DFT results

NbAu3 (P4/mmm); r2SCAN meta-GGA; magnetic moment per atom: 0.00 μB per atom
orthorhombic BaSi2 (Pnma, #62); DD-RSH-CAM with spin-orbit coupling; offset of the lowest direct gap above the band gap calculated with DD-RSH-CAM: 0.12 eV
wurtzite-stannite CdCu2GeS4 (Pmn21, #31); r2SCAN meta-GGA; clamped-ion permittivity ε∞ computed with the r2SCAN functional: 7.82
monoclinic Ga7Ni4La3 (C2/m, #12), (10-1) surface plane, no spin; r2SCAN+rVV10; E_surf: 1.17 J m-2